* TlZr2(PO4)3 (R-3c): DFT (r2SCAN) largest phonon frequency in the Brillouin zone 1217 1/cm, highest zone-centre LO frequency 1217 1/cm, centroid of the phonon DOS 465 1/cm, first-moment Debye temperature 892 K, width of the widest forbidden frequency range between phonon bands 352 1/cm, phonon zero-point energy EZP 86.5 meV/atom
* CaNbO2N (calcium niobium oxynitride) (Pmc21), p-type transport: r2SCAN + spin-orbit coupling largest ratio of power factor to scattering time at 300 K 16 ×10¹⁰ W/(m K² s), largest ratio of power factor to scattering time at 600 K 34 ×10¹⁰ W/(m K² s), largest ratio of power factor to scattering time at 900 K 47 ×10¹⁰ W/(m K² s)
* Mn(C4H4N2)2(SeCN)2 (C2/m): r2SCAN+rVV10 average on-site harmonic force constant for manganese 121 N/m, average on-site harmonic force constant for carbon 795 N/m, average on-site harmonic force constant for nitrogen 611 N/m, average on-site harmonic force constant for hydrogen 232 N/m, average on-site harmonic force constant for selenium 166 N/m
* ZnGaAlTe3Se (P1): r2SCAN + spin-orbit coupling thermoelectric power of the undoped crystal at 900 K -128 μV/K
* HgGa4As4Se (R3m): r2SCAN and r2SCAN+rVV10 electronic contribution to the dielectric constant 11.8, ε_ion 3.71, optical refractive index 3.43, optical birefringence 0.062, reflectivity below the band gap 0.301, electronic polarizability 44.0 Å³ per formula unit
* Li2VO(SO4)2 (I4cm): r2SCAN+U and HSE06 wavenumber of the highest-lying longitudinal polar phonon 1346 1/cm
* monoclinic Li2MnO3: r2SCAN+U average Li vibrational frequency ωav 373 1/cm, average Mn vibrational frequency ωav 352 1/cm, average O vibrational frequency ωav 469 1/cm
* Sr5Co2N4 (P4/ncc): DFT (r2SCAN) (remark: without LO-TO splitting) highest optical phonon frequency at Γ 698 1/cm
* SrCa5Se6 (C2/m), at 300 kelvin: r2SCAN+rVV10 a-axis phonon thermal conductivity κph 9.4 W m⁻¹ K⁻¹, lattice thermal conductivity κl in the b direction 8.7 W m⁻¹ K⁻¹, c-axis lattice thermal conductivity 9.6 W m⁻¹ K⁻¹
* Ca2Zr3O8 (C2/m), conduction-band electrons: r2SCAN + spin-orbit coupling thermopower at 900 K for a doping level of 1e+18 cm⁻³ -691 μV/K, thermopower at 900 K for a doping level of 1e+19 cm⁻³ -493 μV/K, thermopower at 900 K for a doping level of 1e+20 cm⁻³ -299 μV/K, thermopower at 900 K for a doping level of 1e+21 cm⁻³ -132 μV/K
* HfGeTe (P4/nmm): DFT (r2SCAN) total e–ph coupling constant 0.18, proportion of the total e-ph coupling strength λ carried by the three lowest-lying branches 14 %, superconducting Tc 0.00 K, anisotropic Tc 0.00 K, electronic heat capacity coefficient renormalised by electron-phonon coupling 1.7 mJ/(K² mol of formula units), spin-summed density of states at the Fermi energy 0.20 per eV per atom
* Ca2(O2)F5 (Cmmm): DFT (r2SCAN) (remark: has imaginary modes; may be too low, without LO-TO splitting) largest phonon frequency in the Brillouin zone 1734 1/cm